formula; space group; system; theory; remark; result
δ-TiN; -; Ta substituting for Ti; PBEsol; not checked against measurements; isotropic principal value of the elastic dipole (positive if it expands the crystal) 5.2 eV
polar orthorhombic (Pca21) HfO2 with La on 12.5% of the cation sites and F on 6.25% of the anion sites; -; stress-free, one quasi-random Hf28La4O60F4 cell, uniform polarization reversal with the polar and spacer layers swapping roles; PBEsol; "the same calculation in r2SCAN+rVV10 missed its lab check; another path to the same state is lower; real films switch at far lower fields"; "intrinsic coercive field from the path's steepest slope (forward) 15.0 MV/cm; intrinsic coercive field from the path's steepest slope (backward) 6.1 MV/cm"
the gas-phase dissociation SiMe2(OSiMe3)2 → (CH3)3SiOSi(CH3)2OSi(CH2)(CH3)2 + H; -; parent molecule: octamethyltrisiloxane; ωB97M-V//ωB97X-D3(BJ); not checked against measurements; bond dissociation energy at 0 K 4.31 eV
decomposition of surface-bound SiH3SiH to SiH3* and SiH* on Ru/Si-terminated CsCl-type RuSi (110); -; -; optB88-vdW//rev-vdW-DF2; "the same calculation in rev-vdW-DF2 missed its lab check; a bond is so stretched that an adsorbate may be little more than its pieces"; activation barrier from the adsorbed reactant 0.63 eV
uncharged aqueous species [MoO2(C2H3O2)(C2H4O2)(OH)(H2O)]; -; "distorted octahedral, singlet, ligand bound by 2 carboxyl O, protonated at carboxyl O; ligand, in any protonation state: acetate"; ωB97M-V/SMD//B3LYP-D4 with no outer waters; -; intrinsic atomic orbital charge on the most positive H 0.435 e
a-TiO2 with an OH site density of 4.1 sites/nm²; -; "reaction O-[C4H12NSi]* + Ru(EtCp)2 → O-Ru(EtCp)* + [C4H12NSi]EtCp* (Ru(EtCp)2 = bis(ethylcyclopentadienyl)ruthenium) at a full inhibitor layer of bis(dimethylamino)dimethylsilane (bound by SiMe2(NMe2)2 + H* → SiC4H12N* + C2H7N; 2.0 per nm²), less one molecule per cell,, surface cell area 1.46 nm², p = 10 Pa"; transition-state theory on rev-vdW-DF2//r²SCAN+rVV10; "not checked against measurements; an unconfirmed saddle; one patch of a glass that a learned potential made; the product can fall back, so it assumes a further step that takes 1 s; with estimated vibrations"; "log10 of the net rate per site in s⁻¹, ignoring competing reactions (150 °C) -38.5; log10 of the net rate per site in s⁻¹, ignoring competing reactions (250 °C) -34.0; log10 of the net rate per site in s⁻¹, ignoring competing reactions (350 °C) -30.9"
alpha-Ge; -; substitutional N, at the measured lattice, charge 0, spin 1/2, about C3v symmetry, nucleus: Ge with 4 Ge at 2.45 to 2.46 Å, 8.26 Å from the atom with the most spin, mean of 6 alike; r²SCAN on HSE06 geometries; "probably depends on the cell's size; sensitive to the k-mesh; rough, as it's sensitive to the k-mesh; the isotropic part lacks core polarization"; "isotropic ⁷³Ge hyperfine coupling a -8.70 MHz; axial ⁷³Ge hyperfine coupling b (A∥ = a + 2b) -0.23 MHz"
the gas-phase ion-pair formation e⁻ + Sn(OMe)3 → Sn(OMe)2⁻ + OCH3⁺ (rearranged) + e⁻; -; -; r²SCAN-D4//ωB97X-D3(BJ); not checked against measurements; thermochemical threshold energy at 0 K 7.91 eV
the reaction HCOOH* → CHOH* + O* on Rh(111) precovered with 9.9 CO per nm²; -; 1.01 nm² cell; RPBE//rev-vdW-DF2; "the barrier may be too high, as the path starts above the reactants' lowest state; the reactant is unbound in this method, so this means little"; activation barrier from the adsorbed reactant 2.38 eV
CO overlayer on NiSi(010) (mixed Ni/Si termination, b < a < c); -; in-plane cell area 1.16 nm²; harmonic free energies on r²SCAN+rVV10//rev-vdW-DF2; "not checked against measurements; rough, and ignores reactions"; "equilibrium coverage (200 °C, under 10 Pa of CO) 6.9 per nm²; equilibrium coverage (300 °C, under 10 Pa of CO) 3.5 per nm²; equilibrium coverage (400 °C, under 10 Pa of CO) 0.0 per nm²"
(100) silicon with a 2×1 dimer reconstruction and every dimer atom singly F-terminated; -; "etch step (*O)2(*SiF)SiF + HF(g) → (*O)2SiF2 + *SiHF (HF breaking the Si-Si dimer bond; O inserted in two of its back bonds), simulation cell of 1.18 nm²"; HSE06-D3(BJ)//r²SCAN+rVV10 with a ωB97M-V cluster correction; not checked against measurements; "adsorption energy before reaction (negative if bound) -0.26 eV; reaction energy (from the separated reactants to the product) -2.06 eV"
reaction HF + GeH2(OH)(SiH3) → H2 + GeHF(OH)(SiH3) in aqueous solution; -; 1 M in pure H2O, no dissociation, no explicit solvent waters; DLPNO-CCSD(T)/CBS//B3LYP-D4 plus ωB97M-V/SMD solvation; "checked against only a few measurements; the continuum hydrates HF too weakly"; Gibbs energy of reaction at 25 °C -44.7 kJ/mol
third transition state in the aqueous cleavage of the Si-O bond of SiF3-OSi(CH3)3 (a cluster model of a silylated oxide or low-k film) by OH⁻; -; "3 further explicit waters, etchant at 1 mol/L, associative path; at this point: 2 H transfers"; ωB97M-V/SMD//B3LYP-D4; -; "Si-O Wiberg bond order (bond to the leaving group) 0.48; intrinsic atomic orbital charge on the central Si 1.92 e; intrinsic atomic orbital charge on the leaving O -0.94 e"
reaction Ru(EtCp)(dmpd)* → Ru(EtCp)* + dmpd* on Ru(0001) precovered with 1.3 dmpd per nm²; -; 1.59 nm² cell, dmpd: 2,4-dimethylpentadienyl; rev-vdW-DF2; "this method missed its lab check on clean surfaces' barriers; only an estimate, as no saddle converged"; activation barrier from the adsorbed reactant 1.08 eV
F occupying an interstitial site at the CsCl-type NiAl Σ5 (210)/[001] symmetric tilt grain boundary; -; solute coverage of 2.73 nm⁻²; r²SCAN + Landauer transport; "this method missed its lab check on pure metals' clean boundaries; the solute changed the boundary's structure; may not be converged"; "specific resistance added to the clean boundary's 0.39 fΩ m²; specific resistance 1.21 fΩ m²; mean electron reflection probability 55.1 %; Landauer conductance per area 0.4566 ×10¹⁵ S/m²"
unsupported (100) nanosheet comprising 6 cationic layers of orthorhombic Pca21-HfO2; -; polar axis ∥ c, uncapped, 1×2 cell, Hf-site La doping in the surface cation plane, 2 La and 1 O vacancy per 51 Å²; PBEsol on r²SCAN+rVV10 geometries; "the same calculation in r2SCAN+rVV10 missed its lab check; the doped film is only metastable; the doped film is only metastable with the dopants in the middle"; segregation energy from the film's middle (negative if favorable) -1.385 eV per La
amorphous HfO2 between TiN(001) electrodes with 5.2 more O per nm²; -; "Hf atom (bonded to 7 O at 2.03 to 2.82 Å; 3.0 Å from the defect's centre; 2.8 Å into the amorphous HfO2 from the electrode's outer plane) at F on N's site (in the electrode's outer plane) in a stack"; PBEsol ΔSCF on r²SCAN geometries; "atoms' shifts narrowly missed their lab check; one small model of the interface; the stack has a lower, rebuilt form; includes a wider rearrangement of the stack; atoms move off their sites; the frozen core made Hf's shifts 21% too large in test molecules"; "core-level Hf 4f binding-energy shift (relative to the same atom without the defect) 0.01 eV; initial-state part of the Hf 4f shift (relative to the same atom without the defect) 0.10 eV; final-state (screening) part of the Hf 4f shift (relative to the same atom without the defect) -0.09 eV"
adsorbed SF6 on an isolated S-deficient MoS2 monolayer, one out of every 16 upper-face S atoms being absent; -; non-dissociative adsorption, θ = 0.72 nm⁻²; RPBE-D3//r²SCAN+rVV10; not checked against measurements; adsorption energy (negative if bound) -0.26 eV
cubic Au; #225; H(i) diffusion, rate-limiting transition state for 3D diffusion, H adjacent to 4 Au; r2SCAN; -; "vibrational energy ħω of H in the fixed host (lower of two modes across the path) 80 meV; vibrational energy ħω of H in the fixed host (higher of two modes across the path) 104 meV"
aqueous-phase deprotonation step [Cu(C4H4O6)(H2O)3] → [Cu(C4H3O6)(H2O)3]⁻ + H⁺; -; ligand, in any protonation state: L-tartrate; r²SCAN-D4/SMD//B3LYP-D4 with no outer waters and a literature proton hydration energy; "the same calculation in ωB97M-V/SMD missed its lab check; the method's mean absolute error on like measurements is 4.0 log units"; pKa at 25 °C 7.5
gas-phase protolysis Rh(C2H4)2Cp + N2H4 → Rh(NH2NH)(C2H4)2 + CpH; -; -; ωB97M-V//ωB97X-D3(BJ); this method missed its lab check on transition metals' reaction enthalpies; "reaction enthalpy at 298 K 129.5 kJ/mol; Gibbs energy of reaction at 100 °C and 1 bar 126.7 kJ/mol; Gibbs energy of reaction at 200 °C and 1 bar 125.7 kJ/mol; Gibbs energy of reaction at 300 °C and 1 bar 124.6 kJ/mol; Gibbs energy of reaction at 400 °C and 1 bar 123.5 kJ/mol"
trigonal La2O3; #164; A-type structure, in tension along [0001], other stresses relaxed; r2SCAN; -; "transverse strain (perpendicular to the load and to [2-1-10], at 1% tensile strain) -0.2 %; transverse strain (perpendicular to the load and to [2-1-10], at 2.5% tensile strain) -0.6 %; transverse strain (perpendicular to the load and to [2-1-10], at 5% tensile strain) -1.2 %; transverse strain (perpendicular to the load and to [2-1-10], at 7.5% tensile strain) -1.7 %; transverse strain (perpendicular to the load and to [2-1-10], at 10% tensile strain) -2.2 %; transverse strain (perpendicular to the load and to [2-1-10], at 12.5% tensile strain) -2.6 %"
V_O with 2 N substituting for 2 adjacent O, near the amorphous HfO2/amorphous InGa3Zn2O8 interface; -; a-InGa3Zn2O8 side of interface 1, d = 0.7 Å; HISS; "one site in one model; one charge is only metastable; the defect moves or rebonds away from this site; includes a wider rearrangement of the stack; the same calculation in HSE06 missed its lab check"; "transition level above valence band of amorphous InGa3Zn2O8 (0/-1) 6.96 eV; transition level above valence band of amorphous InGa3Zn2O8 (0/-2) 5.19 eV"
gaseous SeOBr; -; name: bromooxoselenium; binary-encounter-Bethe (BEB) theory on Hartree-Fock orbitals with an ωB97M-V threshold; not checked against measurements; "total electron-impact ionization cross section at 10 eV 0.0371 Å²; total electron-impact ionization cross section at 12 eV 0.287 Å²; total electron-impact ionization cross section at 15 eV 1.42 Å²; total electron-impact ionization cross section at 20 eV 3.39 Å²; total electron-impact ionization cross section at 30 eV 6.02 Å²; total electron-impact ionization cross section at 50 eV 8.10 Å²"
gas-phase dissociation Si(OEt)2 → Si(OEt) + OEt; -; -; ωB97M-V//ωB97X-D3(BJ); "not checked against measurements; a structure keeps a stray imaginary mode"; bond dissociation energy at 0 K 4.77 eV
amorphous indium gallium zinc oxide with an atomic ratio of In:Ga:Zn = 2:1:1; -; "In atom (bonded to 5 O; to 6 O without the defect; 2.68 Å from the defect) at interstitial H (charge -1; as a hydroxyl; nearest metals In at 2.7 Å, In at 2.8 Å, In at 2.9 Å, Ga at 2.9 Å and Ga at 2.9 Å)"; r2SCAN; "such values missed their lab check, which had only other elements; a learned potential made the glass; metals trap two of the electrons, and in HSE06 such forms are almost never as stable as charge +1; includes a lasting rearrangement of the glass"; "quadrupole coupling C_Q of ¹¹⁵In -350 MHz; field-gradient asymmetry η 0.39"
reduced-density amorphous InGaZnO4 (ρ = 5.53 g cm⁻³); -; "O atom (bonded to 1 In, 1 Ga and 1 Zn; 2.77 Å from the defect) at an O vacancy holding one H (charge -1; as H on metal; the missing O was bonded to 3 In and 1 Ga; nearest metals Zn at 1.4 Å, In at 1.8 Å, In at 2.3 Å, Ga at 3.0 Å and Ga at 3.5 Å)"; HSE06 on r²SCAN geometries; "such values missed their lab check; a learned potential made the glass; metals trap two of the electrons, and in HSE06 such forms are almost never as stable as charge +1; includes a lasting rearrangement of the glass; the sign means little, as η is near 1"; quadrupole coupling C_Q of ¹⁷O -5.34 MHz
*Ni(PF3)2 → *Ni(PF3) + *PF3 on the Si-terminated (111) facet of NiSi2; -; -; optB88-vdW//rev-vdW-DF2; this method puts whole depositions too far uphill; reaction energy (each species adsorbed separately) 0.02 eV
Be-doped wurtzite ZnO with Be on 4.17% of cation sites; -; no applied stress, one SQS realization with cell contents Zn46Be2O48; PBEsol; not checked against measurements; "lattice constant a 3.205 Å; lattice constant c 5.178 Å"
Mo; Im-3m; (3 3 -2) surface, unreconstructed, vicinal to (110); LDA on rescaled PBEsol geometries; not checked against measurements; work function 4.26 eV
gaseous CoCp(N2); -; name: (cyclopentadienyl)(dinitrogen)cobalt; binary-encounter-Bethe (BEB) theory on Hartree-Fock orbitals with an ωB97M-V threshold; "not checked against measurements; Hartree-Fock's electronic state may differ from DFT's"; "peak total electron-impact ionization cross section 16.7 Å²; electron energy at the peak of the ionization cross section 84 eV"
bare TiSi2(001) in the C54 phase; -; "reaction Ru(tmm)(CO)3 → Ru(tmm)(CO)2* + CO* (Ru(tmm)(CO)3 = tricarbonyl(trimethylenemethane)ruthenium) at a full inhibitor layer of 3-hexyne (bound by hexyne → C6H9* + H*; 2.6 per nm²), surface cell area 1.57 nm², p = 10 Pa"; transition-state theory on r²SCAN+rVV10; "not checked against measurements; an unconfirmed saddle; the product can fall back, so it assumes a further step that takes 1 s; the slab has a lower form; with estimated vibrations"; "log10 of the net rate per site in s⁻¹, ignoring competing reactions (150 °C) -17.8; log10 of the net rate per site in s⁻¹, ignoring competing reactions (250 °C) -17.3; log10 of the net rate per site in s⁻¹, ignoring competing reactions (350 °C) -17.0"